InZr4Se8 in R-3m by r²SCAN+rVV10 -> crystal density 5.15 g/cm^3, energy above the lowest-energy combination of other phases 21 meV atom⁻¹, cohesive energy per atom 5.13 eV atom⁻¹, density of states at the Fermi level 0.32 per eV per atom
Mg₂Al₂S₅ in P3̄m1 by r²SCAN+rVV10 -> crystal density 2.44 g/cm^3, energy above the lowest-energy combination of other phases 29 meV atom⁻¹, cohesive energy per atom 4.39 eV atom⁻¹
BaPdSn in P2₁/c by r2SCAN -> crystal density 6.85 g/cm^3, energy above the lowest-energy combination of other phases -46 meV atom⁻¹, cohesive energy per atom 3.95 eV atom⁻¹, density of states at the Fermi level 0.23 per eV per atom
Au₃Pb in I4/mmm by r2SCAN -> crystal density 16.27 g/cm^3, energy above the lowest-energy combination of other phases 96 meV atom⁻¹, cohesive energy per atom 3.20 eV atom⁻¹, density of states at the Fermi level 0.26 per eV per atom
La2ZnNiO6 in R-3 by r²SCAN+U -> crystal density 7.19 g/cm^3, energy above the lowest-energy combination of other phases 2 meV atom⁻¹
SrCdGe in Pnma by r2SCAN -> crystal density 5.89 g/cm^3, energy above the lowest-energy combination of other phases -36 meV atom⁻¹, cohesive energy per atom 2.81 eV atom⁻¹, density of states at the Fermi level 0.09 per eV per atom
ordered Hf₀.₂₅Zr₀.₇₅O₂ in P1 by r2SCAN -> crystal density 7.09 g/cm^3, energy above the lowest-energy combination of other phases 18 meV atom⁻¹, cohesive energy per atom 7.59 eV atom⁻¹
orthorhombic BaCeO₃ in Pnma by r2SCAN -> crystal density 6.30 g/cm^3, energy above the lowest-energy combination of other phases -39 meV atom⁻¹, cohesive energy per atom 6.33 eV atom⁻¹ [measured: density = 6.355 g/cm³ (perovskite type, X-ray cell volume)]
Rb₂CoF₄ in I4/mmm by r2SCAN -> crystal density 4.34 g/cm^3, energy above the lowest-energy combination of other phases -12 meV atom⁻¹, cohesive energy per atom 4.08 eV atom⁻¹
NiTaO₄ in I4₁md by r2SCAN -> crystal density 7.93 g/cm^3, energy above the lowest-energy combination of other phases 55 meV atom⁻¹, cohesive energy per atom 6.19 eV atom⁻¹
Cs₂HfTe₃O₁₂ in R3̄m by r2SCAN -> crystal density 6.13 g/cm^3, energy above the lowest-energy combination of other phases -105 meV atom⁻¹, cohesive energy per atom 4.50 eV atom⁻¹
LiBC₄N₄ in P4̄3m by r²SCAN+rVV10 -> crystal density 1.24 g/cm^3, energy above the lowest-energy combination of other phases 464 meV atom⁻¹, cohesive energy per atom 5.82 eV atom⁻¹ [measured: density = 1.228 g/cm³ (cubic, calculated from X-ray cell)]
Ho₂Pt₈B in Amm2 by r2SCAN -> crystal density 17.77 g/cm^3, energy above the lowest-energy combination of other phases 75 meV atom⁻¹, density of states at the Fermi level 0.42 per eV per atom
MnFe₄Ga in P1̄ by r2SCAN -> crystal density 7.70 g/cm^3, energy above the lowest-energy combination of other phases 50 meV atom⁻¹, cohesive energy per atom 4.17 eV atom⁻¹, density of states at the Fermi level 0.57 per eV per atom
CaY₂Te₄ in P2/m by r2SCAN -> crystal density 4.95 g/cm^3, energy above the lowest-energy combination of other phases 11 meV atom⁻¹, cohesive energy per atom 4.52 eV atom⁻¹
TiSe5 in Cmcm by rev-vdW-DF2 -> crystal density 5.05 g/cm^3, energy above the lowest-energy combination of other phases -11 meV atom⁻¹, density of states at the Fermi level 0.01 per eV per atom